Computed values

Calculations on a Nb–Si defect pair (NbZr–SiZr) in baddeleyite (zirconium dioxide) with PBE0 yield an E_bind ((Nb_Zr-Si_Zr)[+2] formed from Nb_Zr[+1] + Si_Zr[+1], positive means attraction) of 0.15 eV, an E_bind ((Nb_Zr-Si_Zr)[+1] formed from Nb_Zr[+1] + Si_Zr[0], positive means attraction) of 0.32 eV, an E_bind ((Nb_Zr-Si_Zr)[0] formed from Nb_Zr[0] + Si_Zr[0], positive means attraction) of 0.05 eV and an E_bind ((Nb_Zr-Si_Zr)[−1] formed from Nb_Zr[−1] + Si_Zr[0], positive means attraction) of 0.07 eV.

Calculations on a Ga–O defect pair (Ga_Al–O_i) in corundum (aluminum oxide) with PBE0 yield an E_bind ((Ga_Al-O_i)[+1] formed from Ga_Al[0] + O_i[+1], positive means attraction) of 0.15 eV, an E_bind ((Ga_Al-O_i)[0] formed from Ga_Al[0] + O_i[0], positive means attraction) of 0.03 eV and an E_bind ((Ga_Al-O_i)[−2] formed from Ga_Al[0] + O_i[−2], positive means attraction) of 0.22 eV.